ωB97M-V//r2SCAN+rVV10 run on alpha-AlF3(11-20), vacancy left by removing a top Al atom (originally bonded to 5 F) and 3 F, 1.39 nm² supercell (remark: not checked against measurements) finished: change in energy once the other metal atoms can change sites = -0.92 eV